compound & space group & case & functional & remark & energy of formation [eV/atom] \\
\hline
ordered Sn0.5Si0.5O2 & P312, no. 149 & P312 configuration, 12% heteroatomic pairs & vdW-DF & doubtful: it includes the strain energy of another functional's geometry & -1.91 \\
Ta4TiNbFe2 & P4/mmm, no. 123 & - & HSE & doubtful: it includes the strain energy of another functional's geometry & 0.10 \\
PdSiS & Pca21, no. 29 & - & GGA-PBEsol & - & -0.61 \\
Nb2Co2GaBi & I-42d & - & DFT-LDA & - & -0.26 \\
TiRhCoPb & R3m, no. 160 & - & MS1 & doubtful: it includes the strain energy of another functional's geometry & -0.38 \\
FePtAuCu & I-4m2, no. 119 & - & GGA-PBEsol & - & -0.04 \\
Ca2ScNbO6 & Fm-3m, no. 225 & - & r²SCAN & - & -3.33 \\
Sr3Sc2ZrO9 & P-3m1, no. 164 & - & r²SCAN & - & -3.22 \\
V5ReRu4 & P4/mmm, no. 123 & - & GGA-PBEsol & - & -0.25 \\
Mg2Sc2Cu & I4/mmm, no. 139 & - & r²SCAN & - & -0.14 \\
MgGaBSe2STe & P1, no. 1 & - & SG4 & doubtful: it includes the strain energy of another functional's geometry & -0.49 \\
LuCo & Pm-3m, no. 221 & - & MS-PBEl & - & -0.29 \\
Cs2InBr5 & P4/mmm, no. 123 & - & PET-OMat-S (machine-learned potential) & - & -1.51 \\
hexagonal CsVCl3 & - & - & r²SCAN & - & -1.98 \\
ZrIrSi & P-62m, no. 189 & - & GGA-PBEsol & - & -0.99 \\
Mn16PbGe & C2/m, no. 12 & - & r²SCAN & - & 0.55 \\
Cr3As2O8 & P-1 & - & r2SCAN+rVV10 & not the ground state; doubtful: it includes the strain energy of another functional's geometry & -1.63 \\
ScPd2Sb & Fm-3m & - & PBEsol+SOC & - & -0.84 \\
Mg5ZnS2Te4 & Cm, no. 8 & - & DFT-LDA & doubtful: it includes the strain energy of another functional's geometry & -0.93 \\
ordered Ti0.25Zr0.75S0.25Se1.75 & P3m1, no. 156 & - & r2SCAN+D3(BJ) & - & -1.53 \\
BaEuIrZn6 & P3m1, no. 156 & - & r²SCAN & - & -0.23 \\
LiAl2B6 & P6/mmm, no. 191 & - & HSE & - & -0.15 \\
ordered Sr0.5Ca1.5IrAgN & Pmma, no. 51 & - & r2SCAN+SOC & - & -0.61 \\
TiIr & P4/mmm & - & DFT-LDA & - & -0.88 \\